Crystal; Case; Method; Remark; C_Q(¹⁷O) [MHz]
amorphous InGaZnO4 of low density (5.53 g/cm³); "O atom (bonded to 3 In and 1 Ga; 2.74 Å from the defect) at an O vacancy (charge 0; the missing O was bonded to 2 In, 1 Ga and 1 Zn; nearest metals Zn at 1.5 Å, Ga at 1.6 Å, In at 2.3 Å, In at 2.6 Å and Zn at 3.8 Å)"; LAK on r²SCAN geometries; "such values missed their lab check; a learned potential made the glass"; -2.55